Calculations on P substituting for Sc at the coincidence interface of Al3Sc(111) with Si-terminated 3C-SiC(111) (one solute atom per 1.16 nm², matched at 4:13 surface cells, rotated by 13.9°, SiC strained by 4.1% and 4.1%) with DFT-r2SCAN (remark: not checked against measurements; an idealized interface, with no sites tried inside the SiC; the conductor would break within itself first) yield a free-surface segregation energy from a substitutional site in bulk Al3Sc (negative if bound), solute on the Al3Sc fracture surface of -1.20 eV. Calculations on Mo substituting for Al at the Al3Sc(111)/N-terminated WC-type TaN(0001) coincidence interface (one solute atom per 0.87 nm², matched at 1:4 surface cells, rotated by 0°, TaN strained by -1.6% and -1.6%) with DFT-r2SCAN (remark: not checked against measurements; an idealized interface, with no sites tried inside the TaN; a lower, rearranged form isn't counted; the conductor would break within itself first; the fracture surfaces are metastable) yield a free-surface segregation energy from a substitutional site in bulk Al3Sc (negative if bound), solute on the Al3Sc fracture surface of 0.11 eV.